At the HSE06 hybrid DFT level, GeLaO7SiY [P1, No. 1] ((010) plane strained biaxially by +3.6%, remaining dimensions unchanged) shows a theoretical E_gap of 5.9 eV.
According to GLLB-SC, BaAl2ZrO6 [R32] has a theoretical E_gap of 5.7 eV.
According to PBE0, β-quartz O2Si has a theoretical E_gap of 8.1 eV. When O2Si (quartz, P3121) is measured, the band gap is 9.0 eV (approximate).
At the r2SCAN meta-GGA level, MgAgAs-type GePtTi shows a theoretical E_gap of 1.1 eV.
According to GW (G0W0@PBE), InSeTeTl [Ima2, No. 46] has a theoretical E_gap of 0.9 eV.
According to PW91, N2TiW [P-6m2, No. 187] (same cell size and shape as HfWN2) has a theoretical E_gap of 0.0 eV.
According to DFT (PBEsol), AsIn3NSb [P3m1, No. 156] (external pressure of 1.5 GPa) has a theoretical E_gap of 0.0 eV.
According to HSE06 hybrid DFT, Ca2In2O5 [Pmm2] has a theoretical E_gap of 2.7 eV.